First-principles data

Calculations on intermetallic Ti2Pt2Ag in P4/mbm with DFT (r2SCAN) yield a magnetic moment of 0.1 Bohr magnetons per atom. Calculations on KCuPO4 in P21 with r2SCAN+U yield a magnetic moment of 0.0 Bohr magnetons per atom.